{"compound": "HfTiSi2O8", "space_group": "I-4m2", "method": "r²SCAN", "bulk over shear modulus": 2.08, "longitudinal sound speed [km/s]": 8.37, "transverse sound speed [km/s]": 4.53, "mean sound speed [km/s]": 5.05, "Debye temperature [K]": 692, "minimum lattice thermal conductivity [W/(m K)]": 2.1}
{"compound": "RbNa2Au3As2", "space_group": "R-3m", "method": "r2SCAN+rVV10", "energy of formation [eV/atom]": -0.48}
{"compound": "RhZn2Al6", "space_group": "P-62m", "method": "r²SCAN", "volume [Å³/atom]": 15.3}
{"compound": "AgMnO2", "space_group": "C2/m", "method": "r2SCAN+U", "bulk over shear modulus": 3.38, "longitudinal sound speed [km/s]": 5.14, "transverse sound speed [km/s]": 2.37, "mean sound speed [km/s]": 2.67, "Debye temperature [K]": 341, "minimum lattice thermal conductivity [W/(m K)]": 1.0}
{"compound": "CoCuSb", "space_group": "P4/nmm", "method": "r²SCAN", "field gradient Vzz (Co) [×10²¹ V/m²]": 4.60, "field gradient's asymmetry (Co)": 0.00, "quadrupole coupling size (Co) [MHz]": 46.7, "highest NQR line (Co) [MHz]": 10.0, "field gradient Vzz (Cu) [×10²¹ V/m²]": -1.89, "field gradient's asymmetry (Cu)": 0.00}
{"compound": "RaSr5Se6", "space_group": "C2/m", "method": "r2SCAN+rVV10", "nearest neighbours (Sr–Se) [Å]": 3.06, "nearest neighbours (Ra–Se) [Å]": 3.28}
{"compound": "YZr3Al8", "space_group": "P3m1", "method": "r²SCAN", "absorption of a small sphere in water (400 to 700 nm) [μm²/μm³]": 11, "absorption of a small sphere in water (700 to 1350 nm) [μm²/μm³]": 4.1}
{"compound": "Sc2Pd3Pt3", "space_group": "Pmmm", "method": "r²SCAN", "nearest neighbours (Pd–Pt) [Å]": 2.81, "nearest neighbours (Pt–Pt) [Å]": 2.81, "nearest neighbours (Sc–Pd) [Å]": 2.81}
{"compound": "BaLaMnSe3", "space_group": "Cmcm", "method": "r2SCAN+rVV10", "mean Bader charge (Ba) [e]": 1.43, "mean Bader charge (La) [e]": 1.68, "mean Bader charge (Mn) [e]": 0.83, "mean Bader charge (Se) [e]": -1.31}
{"compound": "Zr2Co2Si", "space_group": "Cmmm", "method": "r²SCAN", "calculated band gap [eV]": 0.00}
{"compound": "Sr5FeTi4O15", "space_group": "C2/m", "method": "r2SCAN+U", "electron mass (at 15° from a) [m_e]": 3.7, "electron mass (along b) [m_e]": 24, "electron mass (at 15° from the normal to the ab plane) [m_e]": 24}
{"compound": "Mn4O3F5", "space_group": "Imm2", "method": "HSE", "calculated band gap [eV]": 0.53}